harmonic transition-state theory on r2SCAN+rVV10//rev-vdW-DF2 predicts that the reaction Al(CH3CH(CH2)CH3)2(EtCp)* → Al(CH3CH(CH2)CH3)(EtCp)* + CH3CH(CH2)CH3* on Al/Co-terminated CoAl(110) (remark: the same calculation in rev-vdW-DF2 missed its lab check on barriers; the program warned about an electronic state; an adsorbate's ring lies on the surface, and has nearly left its metal; the slab's lower magnetic state isn't used) has a log10(kf/s⁻¹) at 200 °C of 9.6, a log10(kf/s⁻¹) at 300 °C of 10.1, a log10(kf/s⁻¹) at 400 °C of 10.5 and a 300 °C reverse rate constant per site at unit coverages, log10(k/s⁻¹) of 3.9.

DD-PBE0 on HSE06 geometries gives the V(Al)-Zr(Al) associate in wurtzite aluminum nitride [No. 186] (charge -1, spin 1/2, about C1 symmetry, nucleus: Al with 4 N at 1.87 to 1.89 Å, 1.87 Å from the atom with the most spin) an atomic spin population (Voronoi partitioning) of 0.002 electrons.

ωB97M-V//ωB97X-D3(BJ) gives the gas-phase dissociative electron attachment e⁻ + Mn(OH)(hfac) → Mn(hfac) + OH⁻ (hfac: hexafluoroacetylacetonato) (remark: not checked against measurements) a 0 K thermochemical threshold energy of 2.68 eV.

harmonic transition-state theory on r2SCAN+rVV10//rev-vdW-DF2 gives the Langmuir–Hinshelwood step RhCl(PF3)2* + H* → Rh(PF3)2* + HCl* on the (111) surface of Rh precovered with 5.1 H per nm² (surface cell area 1.57 nm²) (remark: the same calculation in rev-vdW-DF2 missed its lab check on clean surfaces' barriers; it may split as it lands; the barrier may be too low, as DFT didn't follow the whole path; DFT didn't follow the whole path; the slab's lower magnetic state isn't used; may be too fast, as any rise to the separated fragments isn't counted) a log10 of the site-normalized forward rate constant in s⁻¹ at unit coverages, 200 °C of -4.8, a log10 of the site-normalized forward rate constant in s⁻¹ at unit coverages, 300 °C of -1.3 and a log10 of the site-normalized forward rate constant in s⁻¹ at unit coverages, 400 °C of 1.2.

r²SCAN gives a Zn atom (neighbours O at 1.92, 1.95, 2.15 and 2.37 Å; nearest metal In at 2.81 Å; 1.94 Å from the defect) at an O vacancy with one H 2.8 Å away (charge 0; as H on metal; the missing O was bonded to 2 In, 1 Ga and 1 Zn; the metals nearest to the vacant site are In at 1.2 Å, Zn at 1.9 Å, Ga at 2.5 Å, In at 3.2 Å and Zn at 3.4 Å) in amorphous In-Ga-Zn-O (In:Ga:Zn = 1:3:6) (remark: not checked against measurements; a learned potential made the glass; it may ionize in a larger cell; the isotropic part lacks core polarization; this form is never the stable one in HSE06) an isotropic value of the ⁶⁷Zn hyperfine A tensor of 128 MHz, a ⁶⁷Zn hyperfine tensor eigenvalue closest to zero of 121 MHz, a ⁶⁷Zn HFC tensor principal value of intermediate magnitude of 125 MHz and a principal ⁶⁷Zn HFCC (largest in magnitude) of 138 MHz.

r²SCAN predicts that the W(Hf)-Ga(Hf) associate in HZO (HfZrO4) [No. 7] (polar orthorhombic phase, Hf and Zr in alternate (001) planes, charge +1, atom: Ga with 6 O at 1.94 to 2.26 Å, part of the defect) has a ground-state Bader charge of Ga of 1.98 e.

HISS predicts that N on Si's site near the interface of nitrided SiO2 on Si(001) (2.6 Å from interface 1 on the Si side) (remark: one site in one model; includes a wider rearrangement of the stack; its rebonding leaves an atom further out short of a bond; the same calculation in HSE06 missed its lab check) has a (+1/0) charge transition level above the Si VBM of 0.28 eV.

rev-vdW-DF2//r2SCAN+rVV10 predicts that the reaction Hf(NMe2)* + F* + HNMe2(g) → Hf(NMe2)2* + HF(g) at a top Hf atom (originally bonded to 6 F) on HfF4 (-111) surface (1.78 nm² surface cell) (remark: not checked against measurements; a state may be metastable) has a ΔE_rxn for the ligand-uptake step of 0.91 eV.

ωB97M-V//ωB97X-D3(BJ) gives the gas-phase ligand-transfer reaction leading from TaI5 + Al(N(CH3)2)3 to Ta(N(CH3)2)I4 + Al(N(CH3)2)2I a ratio of the Eckart tunneling-corrected to the uncorrected rate constant for the highest TS at 100 °C of 1, a ratio of the Eckart tunneling-corrected to the uncorrected rate constant for the highest TS at 200 °C of 1, a ratio of the Eckart tunneling-corrected to the uncorrected rate constant for the highest TS at 300 °C of 1 and a ratio of the Eckart tunneling-corrected to the uncorrected rate constant for the highest TS at 400 °C of 1.

LAK on r2SCAN geometries gives an O atom (bonded to 1 In and 2 Ga at 1.88 to 2.26 Å) in amorphous oxide of In and Ga in the atomic ratio 1:2 (pristine structure from quench run 7) (remark: such values missed their lab check; a learned potential made the glass; the sign means little, as η is near 1) a C_Q (e²qQ/h) of ¹⁷O of -4.14 MHz.

r²SCAN gives an O atom (bonded to 2 Ga and 2 Zn; 3.73 Å from the defect) at interstitial H (charge -1; as H on metal; nearest metals Ga at 1.6 Å, Ga at 3.3 Å, Ga at 3.4 Å, Ga at 3.5 Å and Ga at 3.5 Å) in amorphous oxide of Ga and Zn in the atomic ratio 2:1 (remark: such values missed their lab check; a learned potential made the glass; usually not the lowest form at this charge; the sign means little, as η is near 1) a C_Q (e²qQ/h) of ¹⁷O of -3.89 MHz and an electric field gradient asymmetry parameter of 0.90.

r²SCAN predicts that an ordered alloy with Zr on 1 of 16 W sites in tungsten (W) [No. 229] (uncharged W15Zr ordered cell, symmetry Pm-3m, pulled along [100] under uniaxial stress) has a [010] lateral strain at a longitudinal tensile strain of 15% of -4.2 %, a [010] lateral strain at a longitudinal tensile strain of 17.5% of -5.1 % and a [010] lateral strain at a longitudinal tensile strain of 20% of -5.9 %.

LAK on r2SCAN geometries gives a Ga atom (bonded to 5 O; 3.70 Å from the defect) at interstitial H (charge -1; as H on metal; nearest metals In at 1.8 Å, Zn at 1.9 Å, Ga at 2.7 Å, Zn at 2.8 Å and In at 3.6 Å) in amorphous In-Ga-Zn-O (In:Ga:Zn = 2:1:2) (remark: such values missed their lab check; a learned potential made the glass; usually not the lowest form at this charge; includes a lasting rearrangement of the glass; the sign means little, as η is near 1) a ⁷¹Ga QCC (C_Q) of 15.9 MHz.

r²SCAN predicts that Ba on Zn's site in MgZn7Se8 [F-43m] (an ordered alloy, on the 4b site with 4 Se neighbours at a mean 2.47 Å) has a minimum Ba–Se interatomic distance in charge state +1 of 2.93 Å, a Ba displacement from the ideal lattice site, charge state +1 of 0.83 Å, a minimum Ba–Se interatomic distance in charge state 0 of 2.96 Å and a Ba displacement from the ideal lattice site, charge state 0 of 0.75 Å.

r2SCAN+rVV10 gives the reaction Sc(NMe2)2* + F* + Ga(NMe2)3(g) → Sc(NMe2)3* + GaF(NMe2)2(g) at a top Sc atom (originally bonded to 6 F) on ScF3(100) at its sixfold site (1.62 nm² cell) (remark: not checked against measurements; a state may be metastable) a ΔE_rxn for the ligand-uptake step of 1.39 eV.

PBEsol + Boltzmann transport gives LuCu2 [No. 74] (remark: the same calculation in r2SCAN missed its lab check) an electrical resistivity due to phonon scattering at 373 K, current along a of 15.6 micro-ohm cm, a ρb(373 K), phonon-limited of 24.3 micro-ohm cm, an electrical resistivity due to phonon scattering at 373 K, current along c of 31.2 micro-ohm cm and an average electrical resistivity over crystal directions at 373 K, phonon scattering only of 21.9 micro-ohm cm.

r²SCAN gives an O atom (bonded to 2 In and 1 Ga; 3.06 Å from the defect) at an O vacancy holding one H (charge +1; as H on metal; the missing O was bonded to 2 In and 1 Ga; nearest metals Ga at 1.7 Å, In at 2.2 Å, In at 2.3 Å, Ga at 3.0 Å and Zn at 3.1 Å) in InGaZnO4 (amorphous, low density, 4.75 g/cm³) (remark: not checked against measurements; a learned potential made the glass; without the cell's charged background, about 0.2 eV higher per unit of positive charge; with the core hole its sign may differ) an O 1s XPS binding energy shift (initial-state approximation) referenced to the mean of all O sites in the defect-free film of -0.14 eV and an initial-state O 1s core-level shift (CLS) from the same atom's binding energy in the pristine structure of 0.17 eV.

ωB97X-D3(BJ) predicts that the gas-phase ligand-exchange TS for MoO2Br2 + TiCl4 → MoO2BrCl + TiBrCl3 (step 2 of 2 on the singlet surface) has a Ti–Br distance (bond formed in the reaction) of 2.37 Å and a Mayer bond order for the titanium–bromine bond established in the course of the reaction of 0.97.

r2SCAN-D4/SMD//B3LYP-D4 gives the aqueous cleavage of the Si-N bond of Si(NHSiH3)F2-NHSiH3 (a cluster model of silicon nitride) by HF2⁻ (3 further explicit waters, etchant at 1 mol/L, an alternative to the lowest path found, associative path) (remark: this method missed its lab check; ωB97M-V's Si-N barriers are far below those from measured etch rates) a ΔG‡ at 25 °C (maximum rise in G from the reactants or any prior minimum) of 26.2 kJ mol⁻¹.

r2SCAN+rVV10 on r2SCAN geometries gives an extra Ni atom in amorphous ZrSiO4 (Fermi level at mid-gap) (remark: not checked against measurements; a learned potential made the glass) a minimum-energy charge state q of 2 e.

HSE predicts that the W(Hf)-Mg(Hf) associate in baddeleyite-type hafnium oxide (charge +1, spin 1/2, about C1 symmetry, nucleus: O with 3 Hf at 2.04 to 2.18 Å, 2.75 Å from the atom with the most spin) (remark: this charge is never the stable one) has a spin-up minus spin-down p occupation in the atom's PAW sphere of 0.035 electrons.

ωB97M-V/SMD//B3LYP-D4 gives the aqueous oxidation of the Si-Si bond of Si(OH)3-SiH2OH (a cluster model of silicon) by H2O2 (3 further explicit waters, etchant at 1 mol/L, multistep oxidation) (remark: this method missed its lab check; the change with temperature is unreliable) a ΔG‡ at 80 °C (maximum rise in G from the reactants or any prior minimum) of 107.7 kJ mol⁻¹ and a base-10 logarithm of the per-bond Eyring rate in s⁻¹ at 80 °C and an etchant concentration of 1 mol L⁻¹ of -3.1.

BEEF-vdW on rescaled rev-vdW-DF2 geometries predicts that Zr in place of one Si atom 3.3 Å below the Ni/Si-terminated NiSi(010) surface (axes b < a < c) (remark: the same calculation in rev-vdW-DF2 missed its lab check on pure metals; metastable, as a structure with a displaced host atom lies lower) has an energy to replace one silicon atom with zirconium using the elemental solids as reservoirs of 0.34 eV and a seg. energy (ref. like site at depth 5.0 Å, negative favors this site) of -0.55 eV.

r2SCAN+rVV10 predicts that a C atom (bonded to O and S) of intact adsorbed COS on pristine ruthenium (0001) substrate (0.99 nm⁻² coverage) (remark: at best metastable, as a reacted form is lower) has a bonded C–O distance of 1.15 Å, a bonded C–S distance of 1.59 Å and a vertical distance above the highest heavy atom of the adsorbate-free surface of 3.0 Å.